Computed values

Within DFT-HSE06, the neutral V_Y defect in YScInN3 [P3m1, no. 156] (24-atom cell) is found to have a computed widest gap in the density of states around EF of 1.676 eV, a computed HOMO-LUMO gap of 0.000 eV, a net spin magnetic moment per cell of 2.999 Bohr magnetons and a maximum site-projected spin moment of 0.314 Bohr magnetons. Within r2SCAN+rVV10, PdTeSe [P3m1, no. 156] is found to have a computed bandgap of 0.00 eV. Within HSEsol, the P_S defect (next to 1 Mg and 3 Zn) in Mg2CdZnS4 [R3m, no. 160] (1 in 16) is found to have a computed HOMO-LUMO gap of 0.840 eV. Within DFT-PBEsol, a (110) slab of NbAs [I41md, no. 109] (8.5 Å film) is found to have a workfunction of 4.10 eV. The Fe_Ti defect in BaPbTi2O6 [Imm2, no. 44] (25% Fe) was studied in PBE+U, where its net spin magnetic moment per cell equals 4 Bohr magnetons and its maximum site-projected spin moment equals 3.368 Bohr magnetons. A (100) slab of Cd3F2Br4 [I4/mmm, no. 139] (4.0 Å film) was studied in DFT-PBEsol, where its electron affinity χ equals 4.70 eV. Within DFT-PBEsol, ordered Hf0.5Ti0.5N [P4/mmm, no. 123] is found to have a lattice parameter along the a axis of 3.095 Å, a c lattice constant of 4.362 Å, a mass per unit volume of 10.11 g/cm^3, a mean nearest-neighbour distance of 2.181 Å and a shortest nearest-neighbor distance of 2.181 Å. Within DFT-r2SCAN, a thin film exposing the (100) face of IrRh5 (about 13 Å thick ({111} on the underlying cubic axes), with Pt for the outermost Rh) (remark: doubtful) is found to have a density of states N(E) averaged over approximately EF ± 0.2 eV of 1.327 states/eV per atom. A (11-20) slab of ordered GaAs0.8Sb0.2 [R3m, no. 160] (4.1 Å film) was studied in DFT-PBE, where its mean nearest-neighbour distance equals 2.456 Å, its geometric slab thickness excluding atomic radii equals 3.041 Å and its shortest nearest-neighbor distance equals 2.429 Å. Within DFT-PBEsol, the Cd_Ga defect in In3GaSbP3 [R3m, no. 160] (1 in 4) (remark: doubtful: it includes the strain energy of another functional's geometry) is found to have a substitution energy E_sub of 0.77 eV. A (11-20) slab of In2CO [R3m, no. 160] (5.5 Å film) was studied in DFT-PBE (remark: doubtful), where its workfunction equals 4.69 eV. Within DFT-PBEsol, TiSn3S4Se4 [C2/m, no. 12] (remark: doubtful: the average over energy may be far from the value at the Fermi level itself, and can even change the other way) is found to have a density of states N(E) averaged over approximately EF ± 0.4 eV of 0.311 states/eV per atom. Within rev-vdW-DF2, a free-standing 2D crystal of GeSb2Se2Te2 [R3m, no. 160] (2 layers) (remark: doubtful) is found to have an electron affinity χ of 5.22 eV. In2Al2P3As [Cmm2, no. 35] was studied in MACE-MPA-0 (machine-learned potential), where its V/N equals 24.1 Å3/atom. Within DFT-PBEsol, a (001) slab of body-centered cubic Ta (6.6 Å film) is found to have a density of states N(E) averaged over approximately EF ± 0.2 eV of 1.289 states/eV per atom. BaAl4 [Immm] (under -3% of biaxial strain in the (100) plane) was studied in DFT-PBE, where its lattice parameter along the a axis equals 4.443 Å, its b equals 4.683 Å and its c lattice constant equals 10.99 Å.